Simulation summary

Ca<sub>4</sub>Sb<sub>2</sub>S in I4/mmm, no. 139 | hybrid DFT (HSE06) | theoretical band gap 1.46 eV
C<sub>18</sub>H<sub>14</sub>N<sub>2</sub>S<sub>4</sub> in P2<sub>1</sub>/c, no. 14, +0.5% (100) biaxial strain | rVV10 (remark: doubtful) | mean electron effective mass 2.90 m_e
Li8Ge in I4/mmm | r2SCAN+rVV10 | density of states within about 0.2 eV of the Fermi level 0.290 states/eV per atom
TaRe<sub>2</sub>S<sub>4</sub>Se<sub>2</sub> in P3m1, no. 156 | r2SCAN+D3(BJ) | density of states within about 0.2 eV of the Fermi level 0.668 states/eV per atom
CdHg<sub>3</sub>STe<sub>3</sub> in Pmm2, no. 25, at the lattice parameters of ZnHg<sub>3</sub>STe<sub>3</sub> | DFT-PBEsol | theoretical band gap 0.00 eV
Rb2KAu3Bi2 in R-3m, +1.5% shear strain between [0001] and [11-20] | PET-OMat-S (machine-learned potential) | energy relative to the unstrained cell 0.169 meV/atom | shear stress 0.094 GPa
Y<sub>3</sub>Au<sub>2</sub>Cd<sub>3</sub> in P-62m, no. 189 | PET-OMat-S (machine-learned potential) | bulk modulus 64 GPa
MgLi<sub>2</sub>SiTe<sub>4</sub> in I-42m, no. 121 | DFT (r2SCAN) | mean electron effective mass 0.39 m_e